Calculated properties

formula & space group & case & functional & remark & result \\
\hline
ionizing collision of an electron with a free CH$_{2}$FCN molecule producing CH$_{2}$CN + F⁺ + 2e & - & parent molecule: fluoroacetonitrile & B2GP-PLYP-D3(BJ)//ωB97X-D3(BJ) & this method's mean absolute error is over its lab check's limit & thermochemical onset at 0 K 21.52 eV \\
gas-phase dissociative electron attachment e⁻ + WO2(OH)(OtBu) → WO2(OtBu) + OH⁻ & - & - & B2GP-PLYP-D3(BJ)//ωB97X-D3(BJ) & not checked against measurements & thermochemical onset at 0 K 3.42 eV \\
planar-constrained hexagonal h-AlN with 41.7% of the cations replaced by Sc & - & epitaxial constraint: wurtzite-phase (0001), biaxial strain -3%, single quasirandom configuration, Al$_{28}$Sc$_{20}$N$_{48}$ & GGA-PBEsol & not checked against measurements & total energy difference with respect to the wurtzite-phase film 336.2 meV per formula unit \\
surface reaction CH$_{3}$CH_ads → CH$_{3}$_ads + CH_ads over Co(0001) & - & - & harmonic transition-state theory on r2SCAN+rVV10//rev-vdW-DF2 & the same calculation in rev-vdW-DF2 missed its lab check on barriers & log10 of the forward rate constant in s⁻¹ at 200 °C 1.5; log10 of the forward rate constant in s⁻¹ at 300 °C 3.5; log10 of the forward rate constant in s⁻¹ at 400 °C 4.9; 300 °C reverse rate constant per site at unit coverages, log10(k/s⁻¹) 2.5 \\
V_O near the HfO$_{2}$/Ge(001) interface & - & 0.4 Å into the amorphous HfO2 from interface 1, the upper (001) face of Ge against HfO2, total charge +1, reaction: H in the O vacancy → the vacancy + H on a nearby anion & HISS + transition-state theory with a kT/h prefactor & one path at one site in one model; may include a change elsewhere in the stack; not checked against measurements & log10 of the zero-point-energy-corrected forward reaction frequency in Hz (s⁻¹) at 125 °C 2.6; log10 of the zero-point-energy-corrected forward reaction frequency in Hz (s⁻¹) at 400 °C 7.1; log10 of the ZPE-corrected reverse rate constant in s⁻¹ at 125 °C -15.0; log10 of the ZPE-corrected reverse rate constant in s⁻¹ at 400 °C -3.3 \\
an extra Ca atom in hydrogenated amorphous silicon carbide (SiC:H) with 42% H & - & charge +2, Fermi level at mid-gap, mean over cells' lowest sites & DD-PBE0 on r2SCAN geometries & not checked against measurements; the glass is a bond-switching model & solution energy relative to an isolated Ca atom -0.76 eV \\
c-[C(C(C)(CH$_{2}$))CHCHC(CH$_{2}$)CHCH]* + O* → c-[C(C(C)(CH))CHCHC(CH$_{2}$)CHCH]* + OH* on Ru(0001) & - & - & rev-vdW-DF2 & not checked against measurements & ΔE$_{rxn}$ (species adsorbed separately) 0.88 eV \\
gaseous In(vinyl)2 & - & name: divinylindium & ωB97M-V without VV10//ωB97X-D3(BJ) & - & dipole moment 0.05 D \\
gaseous BaI⁻ & - & singlet, anion of: barium monoiodide & ωB97X-D3(BJ) & - & zero-point energy correction 0.010 eV; ω$_{e}$ 164 1/cm \\
AlH(acac) on Cu(111) & - & acac: acetylacetonate & rev-vdW-DF2 & this method missed its lab check & E$_{form}$ using solid Al and CH$_{4}$, H$_{2}$O and H$_{2}$ gases as references 2.76 eV \\
gaseous NbF5 & - & - & PBE0-D3(BJ) & - & electric dipole moment 0.01 D; HOMO energy (E$_{HOMO}$) -12.27 eV; calculated HOMO-LUMO gap 8.92 eV; zero-point energy 29.9 kJ mol⁻¹; S⦵ at 298 K 344 J/(mol K) \\
amorphous GaZnO_x (Ga/Zn = 5/1) & - & O atom (bonded to 2 Ga and 1 Zn; 2.87 Å from the defect) at an O vacancy holding one H (charge +1; as H on metal; the missing O was bonded to 3 Ga; nearest metals Ga at 2.0 Å, Ga at 2.4 Å, Ga at 2.5 Å, Ga at 3.1 Å and Zn at 3.5 Å) & HSE06 on r2SCAN geometries & such values missed their lab check; a learned potential made the glass & C_Q (e²qQ/h) of ¹⁷O 5.62 MHz \\
cubic Au & No. 225 & stretched along [100], otherwise unconstrained & r²SCAN & - & bond length d of the most stretched Au–Au pair at a tensile strain of 0% 2.917 Å; bond length d of the most stretched Au–Au pair at a tensile strain of 1% 2.925 Å; bond length d of the most stretched Au–Au pair at a tensile strain of 2.5% 2.937 Å; bond length d of the most stretched Au–Au pair at a tensile strain of 5% 2.961 Å; bond length d of the most stretched Au–Au pair at a tensile strain of 7.5% 2.987 Å \\
Ir & - & Cd at a substitutional site & GGA-PBEsol & this method missed its lab check & ΔE^f (hydrostatic, ΔV/V$_{0}$ = -1.5%) 132 meV; ΔE^f (hydrostatic, ΔV/V$_{0}$ = +1.5%) -134 meV; ΔE$_{f}$ at -2% biaxial strain in the (111) plane 236 meV; ΔE$_{f}$ at +2% biaxial strain in the (111) plane -292 meV; ΔE$_{f}$ at -1% strain under uniaxial stress along [100] 35 meV; ΔE$_{f}$ at +1% strain under uniaxial stress along [100] -42 meV \\
antipolar orthorhombic (Pbca) Hf0.5Zr0.5O2 with Ti on 6.25% of the cation sites & - & clamped to the polar phase's (111) plane at +1% biaxial strain, in its own lowest orientation, one quasi-random Hf15Zr15Ti2O64 cell & GGA-PBEsol & not checked against measurements & energy relative to the polar orthorhombic Pca2_1 film -3.9 meV per formula unit \\
wurtzite AlN with Zn on 16.7% of the cation sites and Hf on 16.7% of the cation sites & - & stress-free, one quasi-random Al32Zn8Hf8N48 cell, single domain & GGA-PBEsol & not checked against measurements & piezoelectric stress coefficient e$_{33}$ 2.22 C/m²; piezoelectric stress coefficient e$_{31}$ -0.68 C/m²; piezoelectric stress coefficient e$_{15}$ -0.32 C/m²; piezoelectric modulus e$_{31}$,f of a laterally clamped film -1.79 C/m² \\
the aqueous reaction HCl + Si(NH2)3(N(SiH3)2) → SiCl(NH2)3 + SiH3(NHSiH3) & - & undissociated molecules at 1 mol/L in pure water, no explicit solvent & PBE0-D3(BJ)/SMD//B3LYP-D4 & checked against only a few measurements & reaction Gibbs energy Δ$_{r}$G at 25 °C -46.8 kJ mol⁻¹ \\
hydroxylated monoclinic HfO$_{2}$(001) surface (7.6 bridging OH/nm²) & - & surface O atom (bonded to H and 2 Hf; donating an H bond to O; 0.7 Å below the surface's top heavy atom; one of 4 alike) & PBEsol ΔSCF on r2SCAN+rVV10 geometries & its lab check passed, but had no case like this & O 1s BE (vs. E$_{vac}$, one-point calibration to experiment) 536.58 eV; O 1s chemical shift referenced to the substrate's own O 1s line 1.17 eV \\
the reaction CHCCH* → CHC* + CH* on Rh(111) & - & - & harmonic transition-state theory on r2SCAN+rVV10//rev-vdW-DF2 & the same calculation in rev-vdW-DF2 missed its lab check on barriers; the slab's lower magnetic state isn't used & log10 of the forward rate constant in s⁻¹ at 200 °C 0.7; log10 of the forward rate constant in s⁻¹ at 300 °C 2.9; log10 of the forward rate constant in s⁻¹ at 400 °C 4.5; 300 °C reverse rate constant per site at unit coverages, log10(k/s⁻¹) 1.0 \\
Si (Fd-3m) substitutionally doped with 1.5×10²¹ cm⁻³ Al (3.12 at.%) & - & without spin-orbit coupling, periodic arrangement of neutral dopant atoms, undoped bulk r2SCAN cell dimensions & LAK on r2SCAN geometries & not checked against measurements & hole Fermi energy E$_{v}$ − E$_{F}$ of the undoped host at equal hole density in the rigid-band approximation 0.392 eV; density of states at E$_{F}$ with the host bands unperturbed and E$_{F}$ shifted to give the same hole concentration 6.4e+21 per eV per cm³ \\
polar orthorhombic (Pca21) ZrO2 with Ce on 6.25% of the cation sites, with the dopants filling adjacent cation planes in turn, normal to the polar phase's c axis & - & stress-free, Zr30Ce2O64 cell, uniform polarization reversal with the polar and spacer layers swapping roles & r2SCAN+rVV10 & - & mean anion displacement between the two polarization states, relative to the cations 0.556 Å; path-averaged dynamical charge of the anion -1.96 e \\
bixbyite In$_{2}$O$_{3}$ & - & In-site Cr, on In bonded to 6 O at 2.18 Å on average, magnetization 2 μB per cell at charge +1 and 3 μB per cell at charge 0, not the lowest-energy form at charge +1 & DD-r2SCAN & such values missed their lab check & Franck–Condon shift d$_{FC}$ in charge state +1, from the geometry of charge state 0 0.91 eV; Huang–Rhys S of the final charge state +1 after a vertical transition at the geometry of charge state 0 16; effective phonon energy at charge +1, +1/0 configuration coordinate 53 meV; Franck–Condon shift d$_{FC}$ in charge state 0, from the geometry of charge state +1 0.98 eV; Huang–Rhys S of the final charge state 0 after a vertical transition at the geometry of charge state +1 18; effective phonon energy at charge 0, +1/0 configuration coordinate 51 meV \\
gas-phase EI fragmentation pathway SiOCl(OH) + e⁻ → [SiOCl]⁺ + OH + 2e⁻ & - & - & PBE0-D3(BJ)//ωB97X-D3(BJ) & not checked against measurements & thermochemical onset at 0 K 14.48 eV \\
α-AlF$_{3}$(01$\bar{1}$2) (CN = 5 site) & - & reaction Al* + F* + CH4(g) → Al(CH3)* + HF(g) at a top Al atom (originally bonded to 5 F), simulation cell with a 1.92 nm² cross-section parallel to the surface & r2SCAN+rVV10 & not checked against measurements; a state may be metastable & reaction energy of the ligand uptake step 2.90 eV \\